Computed values

We ran r²SCAN+rVV10 on SrPdSnSb [Cmcm] and found that its average atomic basin volume of strontium from Bader analysis is 20.2 Å³, its average atomic basin volume of palladium from Bader analysis is 24.2 Å³, its average atomic basin volume of tin from Bader analysis is 24.4 Å³ and its average atomic basin volume of antimony from Bader analysis is 35.5 Å³.

We ran r²SCAN on Pt2Pd2Ni [I4/mmm] and found that its average atomic basin volume of nickel from Bader analysis is 9.6 Å³, its average atomic basin volume of palladium from Bader analysis is 14.6 Å³ and its average atomic basin volume of platinum from Bader analysis is 16.3 Å³.

When MoDyO4Cl [C2/m] is calculated with r²SCAN, the average atomic basin volume of dysprosium from Bader analysis is 13.4 Å³, the average atomic basin volume of molybdenum from Bader analysis is 11.0 Å³, the average atomic basin volume of oxygen from Bader analysis is 15.9 Å³ and the average atomic basin volume of chlorine from Bader analysis is 30.6 Å³.

When Ba2ZnScB3O9 [P-1] is calculated with r²SCAN, the average atomic basin volume of barium from Bader analysis is 23.8 Å³, the average atomic basin volume of zinc from Bader analysis is 11.4 Å³, the average atomic basin volume of scandium from Bader analysis is 8.4 Å³, the average atomic basin volume of boron from Bader analysis is 1.6 Å³ and the average atomic basin volume of oxygen from Bader analysis is 15.1 Å³.